First-principles data

* amorphous Zn0.41Sn0.3Si0.29O1.59: r²SCAN+rVV10 (remark: a learned potential made the glass) dens. 4.910 g/cm3, Young's modulus E 96.0 GPa, average cation CN 4.67, average distance between bonded atoms 1.922 Å, E_form -2.08 eV atom⁻¹